AlB2As2Sb (P3m1, trigonal) / AFQMC / cohesive energy 4.048 eV/atom
Ti3Ni2Ag3 intermetallic (P-62m, hexagonal) / r2SCAN+rVV10 / volume 15 Å³ per atom
Ca3Al intermetallic (P-6m2, hexagonal) / DFT (r2SCAN) / resistivity times mean free path, ρλ (in the basal plane) 13.53 10⁻¹⁶ Ω m² / resistivity times mean free path, ρλ (along c) 22.32 10⁻¹⁶ Ω m²
AgAl4 intermetallic (R-3m, rhombohedral), under uniaxial strain of -1% in the [11-20] direction / EAM (force field) / volume 17 Å³ per atom
In4AlAsP4 (R3m, rhombohedral) / hybrid DFT (HSE06) / calculated band gap 1.3 eV
barium lanthanum tantalum oxide (Ba2LaTaO6) (C2/m, monoclinic) / GW (G0W0@HSE06) / calculated band gap 5.5 eV
CoPd2In2 intermetallic (P3m1, trigonal) / hybrid DFT (HSE06) (remark: doubtful) / formation energy -0.4 eV per atom
Cs2PbCl2At2 (I4/mmm), +1% uniaxial strain along [110] / DFT (r2SCAN) / mean transverse strain -0.283 %